Calculated properties

Within r²SCAN, LaCuAuGa₂ (Imm2) is found to have an electronic density of states N(EF) with SO coupling of 0.55 per eV per atom.